First-principles data

* W substituting for Ru at the Σ5 (210)[001] symmetric tilt grain boundary in CsCl-type RuAl, 0.84 solute atoms per nm²: r²SCAN minimum W–Ru separation 2.49 angstrom, minimum W–Al separation 2.58 angstrom, change in grain boundary normal expansion with respect to the clean boundary 0.02 angstrom